{"compound": "reaction of Hf(OH)3-NH2 (a model cluster for the oxidized hafnium nitride surface) with H2O2 in water that breaks the Hf–N bond without O–O cleavage", "system": "3 additional explicit water molecules, 1 M etchant, pathway in which the metal first binds the incoming group", "method": "ωB97M-V/SMD//B3LYP-D4", "remark": "this method missed its lab check; the change with temperature is unreliable; the metal has fewer neighbors than in many solids, so may react far more easily than its film; the metal may hold too few waters; ωB97M-V's barriers on metals are below measured ones", "Gibbs energy barrier at 80 °C (largest rise from the reactants or any minimum reached first) [kJ/mol]": 51.7, "log10 of the Eyring rate per bond in s⁻¹ (80 °C, 1 mol/L of etchant)": 5.2}
{"compound": "the aqueous cleavage of the Sn-O bond of Sn(OH)3-OZn(OH)(H2O)2 (a cluster model of an oxide of In, Ga, Zn or Sn, such as IGZO or ITO) by F⁻", "system": "3 further explicit waters, etchant at 1 mol/L, a path on which the metal first binds the new group", "method": "ωB97M-V/SMD//B3LYP-D4", "remark": "this method missed its lab check; the change with temperature is unreliable; the metal has fewer neighbors than in many solids, so may react far more easily than its film; the metal may hold too few waters; ωB97M-V's barriers on metals are below measured ones; forms with a further bridge, which can be much lower, were left out", "Gibbs energy barrier at 80 °C (largest rise from the reactants or any minimum reached first) [kJ/mol]": 56.6, "log10 of the Eyring rate per bond in s⁻¹ (80 °C, 1 mol/L of etchant)": 4.5}